Q: What does rev-vdW-DF2 give for a 2D form of GeSb2Te4 (R3m) (2 ML) (remark: doubtful)?
A: The work function is 5.28 eV.